rev-vdW-DF2 predicts that a neutral Mo interstitial (Mo_i) in molybdenite (molybdenum disulfide) (space group P63/mmc) (24-site supercell) has a total magnetization of the cell of 0.090 Bohr magnetons and a maximum spin magnetic moment on a single atom of 0.036 Bohr magnetons.
mBJ predicts that a neutral Si vacancy in GeSiO4 (space group Cmmm) (24-atom cell) has a total magnetization of the cell of 4 Bohr magnetons and a maximum spin magnetic moment on a single atom of 0.590 Bohr magnetons.
DFT-PBEsol gives Fe substituting for Co (Fe_Co) in B20 cobalt monosilicide (with 12.5% iron) a total magnetization of the cell of 0.901 Bohr magnetons and a maximum spin magnetic moment on a single atom of 0.363 Bohr magnetons.
DFT (LDA) gives a neutral In vacancy (site 2 of 3) in In3GaN4 (space group P3m1) (32-atom cell) a total magnetization of the cell of 2.921 Bohr magnetons and a maximum spin magnetic moment on a single atom of 0.737 Bohr magnetons.